rev-vdW-DF2//r2SCAN+rVV10 run on α-cristobalite SiO2(101) surface with 4.9 single silanol groups/nm², reaction O-H* + Ti(NEtMe)4 → O-Ti(NEtMe)3* + HNEtMe (first ligand exchange), 1.63 nm² cell (remark: r2SCAN+rVV10 missed its lab check on barriers; a higher saddle may lie on the way; the saddle covers only a later part of the step) finished: activation barrier (from the start of the path) = 0.27 eV, transition-state energy (relative to the separated reactants) = -1.12 eV, overall barrier (largest rise from any state to a later one, desorption included) = 0.35 eV
rev-vdW-DF2//r2SCAN+rVV10 run on clean Si(111)-2×2 adatom model, reaction SiCl4(g) → SiCl3* + Cl* (dissociative adsorption; SiCl3 goes to the Si rest atom and Cl to the Si adatom) at an adatom and the nearest rest atom (bare Si and bare Si), 1.54 nm² cell (remark: r2SCAN+rVV10 missed its lab check on barriers; the saddle may be that of another motion) finished: activation barrier (largest rise from a minimum to a saddle) = 0.28 eV, transition-state energy (relative to the separated reactants) = -0.26 eV, reverse barrier (largest rise from a minimum to a saddle) = 2.02 eV, overall barrier (largest rise from any state to a later one) = 0.28 eV
RPBE//r2SCAN+rVV10 run on (2×1)-reconstructed Si0.5Ge0.5(100) surface with each dimer atom terminated by one chlorine atom, etch step (*Ge)(*Si)GeCl2 + H(g) → (*Si)GeHCl2 + *Ge• (H• breaking the Ge-Ge back bond; once the site has reacted with 1 Cl2), at a site with one Ge that starts bonded to Cl at 2.18, Cl at 2.27, Si at 2.44 and Ge at 2.52 Å, whose 2.52 Å bond breaks, 1.22 nm² cell (remark: r2SCAN+rVV10 missed its lab check on barriers; includes the strain of a crowded layer; one random arrangement of the alloy; other bonds change too; semilocal DFT tends to lower or remove radicals' barriers; the saddle may be that of another motion) finished: activation barrier (from the adsorbed state) = 0.21 eV, transition-state energy (relative to the separated reactants) = 0.28 eV, reverse barrier = 1.69 eV, overall barrier (largest rise from any state to a later one) = 0.28 eV
rev-vdW-DF2//r2SCAN+rVV10 run on (-111) crystal plane of beta-phase ZrF4, as a surface, ligand transfer F* + HCOOH → HCOO* + HF, which hands HCOO to a top Zr atom (originally bonded to 6 F), 1.80 nm² cell (remark: r2SCAN+rVV10 missed its lab check on barriers; the barrier may be largely the molecule's release from another site; the saddle may be that of another motion) finished: activation barrier (from the adsorbed state) = 1.43 eV, transition-state energy (relative to the separated reactants) = 0.40 eV, reverse barrier (from the adsorbed products) = 0.00 eV
rev-vdW-DF2//r2SCAN+rVV10 run on fluorinated α-Al2O3(0001), with 15.3 F per nm², ligand transfer F* + CH3COCl → Cl* + CH3COF, which hands Cl to a top Al atom (originally bonded to 3 O and 3 F), 1.37 nm² cell (remark: r2SCAN+rVV10 missed its lab check on barriers; a higher saddle may lie on the way; a surface atom is also pulled from its site; the products lie above the transition state; the saddle covers only part of the step) finished: activation barrier (from the adsorbed state) = 1.62 eV, transition-state energy (relative to the separated reactants) = 1.37 eV
rev-vdW-DF2//r2SCAN+rVV10 run on adsorbate-free Y2O3(111) (bixbyite), ligand transfer O* + COF2 → O-COF* + F*, which hands F to a top Y atom (originally bonded to 5 O), 1.94 nm² cell (remark: not checked against measurements; a higher saddle may lie on the way; the saddle covers only a later part of the step) finished: activation barrier (from the adsorbed state) = 0.71 eV, transition-state energy (relative to the separated reactants) = -1.27 eV
r2SCAN+rVV10 run on Ge(111):H (1 H per top Ge), etch step (*Ge)SiHF2 + HF(g) + H2O(g) → *GeH + H2O(g) + SiHF3(g) (HF breaking the last Si-Ge back bond, with H2O as the proton's relay), 1.25 nm² cell (remark: this method missed its lab check on barriers; a lower path may exist; other bonds change too) finished: activation barrier (from the adsorbed state) = 0.95 eV, transition-state energy (relative to the separated reactants) = 0.09 eV, reverse barrier (from the adsorbed products) = 1.77 eV
PBE0-D3(BJ) on r2SCAN+rVV10 geometries run on amorphous phase of SrTiO3, reaction Ti-O + H2 → Ti-H + H-O of one molecule with one Ti-O bond, at one 1.74 Å bond picked as typical, with the attacked Ti bonded to 5 O, and the leaving O to 1 Ti and 3 Sr at angles of 111°, 127° and 142° to the bond (remark: barely checked against measurements; a learned potential made the glass; other bonds change too; probably about 0.2 eV too low, to judge by coupled cluster on molecules; the search is unsure in glasses with a metal; reducing the cations instead may be far more favourable; includes the molecule's move from another atom, where it may react more easily; the attacked bond doesn't fully break) finished: activation barrier (from the molecule's lowest state beside the bond) = 1.09 eV
rev-vdW-DF2//r2SCAN+rVV10 run on otherwise clean InN(10-10), reaction H* + H* → H2(g) (recombinative desorption) at two bonded surface atoms (In-H and N-H), 1.61 nm² cell (remark: r2SCAN+rVV10 missed its lab check on barriers) finished: activation barrier = 2.33 eV, reverse barrier (from the adsorbed products) = 0.66 eV
HSE06-D3(BJ)//r2SCAN+rVV10 run on clean AlN (10-10) facet, reaction GeH4(g) → GeH3* + H* (dissociative adsorption; GeH3 goes to the N atom and H to the Al atom) at two bonded surface atoms (bare Al and bare N), 1.23 nm² cell (remark: r2SCAN+rVV10 missed its lab check on barriers) finished: activation barrier (from the adsorbed state) = 0.24 eV, transition-state energy (relative to the separated reactants) = -0.44 eV, reverse barrier = 1.81 eV
r2SCAN+rVV10 run on otherwise adsorbate-free GaSb(110) surface, reaction PH2* → PH* + H* (decomposition of an adsorbed fragment; the group's H moves to a surface Sb atom that is three or more bonds from its site, and its P atom bonds to a surface Ga atom that is two bonds from its site) at two bonded surface atoms (Ga-PH2 and Sb-H), 1.58 nm² cell (remark: this method missed its lab check on barriers; the surface rearranged as it relaxed) finished: activation barrier = 1.77 eV, reverse barrier = 0.15 eV
RPBE//r2SCAN+rVV10 run on (0001) surface of β-Si3N4 covered with NH2 (6.0 nm⁻²) and NH (6.0 nm⁻²), reaction N-H* + ZrCp(NMe2)3 → N-Zr(NMe2)3* + CpH (first ligand exchange), 1.50 nm² cell (remark: r2SCAN+rVV10 missed its lab check on barriers; a higher saddle may lie on the way) finished: activation barrier (from the adsorbed state) = 2.83 eV, transition-state energy (relative to the separated reactants) = 3.28 eV, reverse barrier (from the adsorbed products) = 1.30 eV, overall barrier (largest rise from any state to a later one, desorption included) = 3.28 eV